DFT results

We ran HSE06 on an interstitial Mn atom in boron carbide [#8] and found that its distance from the Mn atom to its nearest neighbour, B (charge +2) is 2.04 Å, its distance from the Mn atom to its nearest neighbour, B (charge +1) is 2.03 Å, its distance from the Mn atom to its nearest neighbour, B (charge 0) is 1.95 Å, its distance from the Mn atom to its nearest neighbour, B (charge -1) is 1.90 Å and its distance from the Mn atom to its nearest neighbour, B (charge -2) is 1.91 Å.